r2SCAN meta-GGA run on tetragonal V4Co5As5 (space group I-4, No. 82) finished: bulk modulus = 176 GPa
r2SCAN meta-GGA run on rhombohedral Ba2ScTiS6 (space group R-3m, No. 166) finished: field gradient Vzz (Ti) = -0.85 ×10²¹ V/m², field gradient's asymmetry (Ti) = 0.00, quadrupole coupling size (Ti) = 5.06 MHz, highest NQR line (Ti) = 1.08 MHz
r2SCAN meta-GGA run on NdOs4P12 skutterudite finished: absorption of a small sphere in water (400 to 700 nm) = 6.1 μm²/μm³, absorption of a small sphere in water (700 to 1350 nm) = 1.7 μm²/μm³
r2SCAN meta-GGA run on tetragonal YZr2Ga2 (space group P4/mbm, No. 127) finished: mean Bader basin volume (Y) = 17.5 Å³, mean Bader basin volume (Zr) = 19.8 Å³, mean Bader basin volume (Ga) = 24.9 Å³
r2SCAN meta-GGA run on RbWAsO6 (space group P312) finished: electron density of states mass = 1.5 m_e, effective density of conduction states at 300 K = 4.6e+19 per cm³, distance to the next conduction band = 1.91 eV, hole mass = 9.0 m_e, hole density of states mass = 23 m_e, effective density of valence states at 300 K = 2.7e+21 per cm³
r2SCAN meta-GGA run on Hf2FeRu (space group P4/mmm) finished: mean interband ε2 from 800 to 2500 nm = 30
r2SCAN meta-GGA run on rhombohedral VMoMnFeAl (space group R3m, No. 160) finished: states at the Fermi level per eV per atom of its element (V 3d) = 0.17, states at the Fermi level per eV per atom of its element (Mo 4d) = 0.31, states at the Fermi level per eV per atom of its element (Mn 3d) = 0.19, states at the Fermi level per eV per atom of its element (Fe 3d) = 0.50, states at the Fermi level per eV per atom of its element (Al 3p) = 0.070
r2SCAN meta-GGA run on Sc6Ru5Ge (space group Immm) finished: mean Bader basin volume (Sc) = 10.1 Å³, mean Bader basin volume (Ru) = 23.1 Å³, mean Bader basin volume (Ge) = 23.1 Å³
r²SCAN+rVV10 run on RhBi2 (space group C2/m) finished: states at the Fermi level = 0.51 per eV per atom
r2SCAN meta-GGA run on trigonal Ti4CBi2N (space group P-3m1, No. 164) finished: plasma frequency = 4.86 eV, rms Fermi velocity = 4.65 ×10⁵ m/s, resistivity times mean free path = 10.9 ×10⁻¹⁶ Ω m², lowest plasma frequency = 3.20 eV, highest plasma frequency = 5.50 eV, resistivity times mean free path along best axis = 8.47 ×10⁻¹⁶ Ω m²
r2SCAN meta-GGA run on monoclinic Mg7Pd2Zn2 (space group C2/m, No. 12) finished: quadrupole coupling size (Zn) = 10.5 MHz, highest NQR line (Zn) = 2.79 MHz
r2SCAN meta-GGA run on FeCo6Ga5 (space group Cmmm) finished: elastic constant (C44) = 119 GPa, elastic constant (C55) = 124 GPa, elastic constant (C66) = 49.8 GPa